Computed values

Q: What does r2SCAN give for Si at the (20-21)[1-210] symmetric tilt grain boundary in hcp Ru (substituting for Ru 2.2 Å from the boundary plane, one solute atom per 0.72 nm²) (remark: this method missed its lab check)?
A: The segregation energy from a substitutional site in bulk Ru (negative if bound) is -0.25 eV.